DFT results

Dy2Al3Ge4 [Cmce] | r2SCAN meta-GGA | CIE 1976 lightness: 83 | a*: 0.00 | b* value: 1 | C* (CIELAB color): 1
Sc$_5$Ge$_3$ [P6$_3$/mcm] | r2SCAN meta-GGA | CIE 1976 lightness: 76 | a*: -1 | b* value: 4 | C* (CIELAB color): 4